Computed values

1. an isolated pair of neutral Si and Ge atoms, lowest electronic state found, relative to the separate atoms: scalar-relativistic PBE0 (remark: not checked against measurements) interaction potential at an internuclear distance of 1.8 Å -0.786 eV, interaction potential at an internuclear distance of 2 Å -2.530 eV
2. transition state of the gas-phase protolysis Cu(acac)2 + HI → Cu(acac)I + Hacac, doublet path; Hacac: acetylacetone (enol), acac: acetylacetonate: ωB97X-D3(BJ) length of the forming H–O bond 1.10 Å, Mayer bond order of the developing hydrogen–oxygen bond 0.57
3. gas-phase dissociation Si(NH2)(OMe) → Si(NH2) + OCH3: r2SCAN-D4//ωB97X-D3(BJ) (remark: not checked against measurements) ΔE_diss(0 K) 4.33 eV
4. (110)-oriented silicon with hydrogen surface termination outside the reaction site, band of the bend of SiH bonded to three Si (6 modes per cell) at the reacting site before the step SiHCl3(g) → SiCl3* + H* (at two bonded surface atoms (bare Si and bare Si)), slab model with a cell area of 1.3 nm²: rev-vdW-DF2 ω_harm (intensity-weighted mean) 601 cm^-1
5. CO* → C* + O* on CO-precovered Ru(0001) (5.9 CO/nm²), periodic surface cell of 1.02 square nanometres: optB88-vdW//rev-vdW-DF2 (remark: not checked against measurements) energy change of the surface reaction, each species adsorbed on its own 0.01 eV
6. (001)Si/Si4O5N2 structure, N atom (bonded to 3 Si at 1.69 to 1.72 Å; 4.9 Å from the defect's centre; 1.9 Å into the amorphous Si4O5N2 from the interface) at interstitial H (charge -1; 1.4 Å into the Si from the interface) in a stack: PBEsol ΔSCF on HSE06 geometries (remark: atoms' shifts narrowly missed their lab check; one small model of the interface) defect-induced shift in the N 1s binding energy of the same atom -0.31 eV, initial-state term of ΔE_B(N 1s) relative to the same atom in the defect-free model -0.30 eV, N 1s chemical shift due to final-state effects, relative to the same atom in the defect-free system -0.01 eV
7. free pair of neutral sodium and chromium atoms, lowest-lying state found, measured from the free-atom dissociation limit: scalar-relativistic CCSD(T) (remark: not checked against measurements) interaction potential at an internuclear distance of 1.6 Å 4.724 eV, interaction potential at an internuclear distance of 1.8 Å 2.063 eV
8. cubic rocksalt (B1) GaN with 37.5% scandium substitution on the cation sublattice, fully relaxed Ga30Sc18N48 supercell, one special quasi-random structure: HSE06 on r2SCAN+rVV10 geometries (remark: this method missed its lab check) computed VBM–CBM gap (counting any defect levels) 2.83 eV
9. gaseous TiHF2⁻, triplet, anion of: difluorohydridotitanium: B2GP-PLYP-D3(BJ)//ωB97X-D3(BJ) (remark: the singlet is spin-contaminated, so the true gap may differ much) E(singlet) − E(triplet) 0.21 eV
10. bare (111) face of copper, reaction C6H13S* → C6H12 + SH* at a full inhibitor layer of hexanethiol (bound by HexSH → C6H13S* + ½ H2; 6.1 per nm²), 1.48 nm² periodic slab model: rev-vdW-DF2//r2SCAN+rVV10 (remark: r2SCAN+rVV10 missed its lab check on layers' densities and losses) reaction energy ΔE, products fully separated 1.61 eV
11. (001)-oriented SrRuO3/P4mm-PbTiO3/SrRuO3 heterostructure with SrO-terminated electrodes under short-circuit boundary conditions, 17 cation planes thick, ending in TiO2, cubic perovskite SrRuO3 strained to fit the film, abrupt single-domain model, with Sn in place of all the outermost cations at its top interface, polarized toward the top interface, at the interface that the polarization points away from: r2SCAN+rVV10 (remark: not checked against measurements) interface distance d from the film's terminal cations to the electrode's first atomic layer 2.00 Å, buckling of the first electrode layer 0.13 Å, total Bader charge in the interface-side half of the electrode slab 1.84 e/nm², average Bader charge of the film's outermost O atoms -1.29 e, maximum protrusion of film oxygen beyond the film's outermost cations 0.15 Å
12. a Si dangling bond (backed by three N) near the interface of Si3N4 on the polar faces of Al0.25Ga0.75N, 1.0 Å into the amorphous Si3N4 from interface 2, the N face, (000-1), of Al0.25Ga0.75N against Si3N4, total charge 0, reaction: Si• + H2O → Si-OH + H: DFT-r2SCAN (remark: one path at one site in one model; the released atom ends up bonded, not free; only H's modes are counted; not checked against measurements) ΔZPE of the forward barrier for H -0.167 eV, zero-point energy correction to the forward activation energy, with deuterium -0.118 eV, ZPE(transition state) − ZPE(final state) for hydrogen -0.090 eV, zero-point vibrational energy correction to the reverse activation barrier, deuterium isotope -0.063 eV, ZPE(final state) − ZPE(initial state), H isotope -0.078 eV, ZPE correction to the reaction energy (D) -0.055 eV
13. Σ3 (110) twist grain boundary in bcc Fe: DFT-r2SCAN (remark: not checked against measurements; r2SCAN probably overstates its magnetism) separation work 4.74 J/m2
14. aqueous H2O2 + As(OH)2(OAs(OH)2) reaction that gives As(OH)2(OOH) + As(OH)3, purely implicit solvation in pure water, undissociated molecules at 1 M: PBE0-D3(BJ)/SMD//B3LYP-D4 (remark: checked against only a few measurements) ΔG at 25 °C -1.6 kJ/mol
15. MoO(H2O)(NH) on β-Mo2N(001) with both Mo and N atoms in the terminating layer: rev-vdW-DF2 shortest adsorbate-surface Mo-Mo bond length 2.65 Å, smallest bond length between N of the adsorbate and Mo of the surface 2.06 Å, smallest bond length between O of the adsorbate and Mo of the surface 2.00 Å, d_Mo–N of the adsorbed species 1.91 Å, d_N–H of the adsorbed species 1.02 Å, length of the longest Mo-O bond within the adsorbed species 2.29 Å
16. polar orthorhombic (Pca21) Hf0.5Zr0.5O2 with Al on 3.12% of the cation sites and F on 1.56% of the anion sites, stress-free, one quasi-random Zr16Hf15AlO63F cell, uniform polarization reversal with oxygen crossing the cation planes, through Pbcm: DFT (LDA) (remark: the same calculation in r2SCAN+rVV10 missed its lab check; real films switch at far lower fields) intrinsic switching field from the maximum slope of the energy path, forward 14.0 MV/cm, intrinsic coercive field from max. dE/dP along the path, backward switching 13.9 MV/cm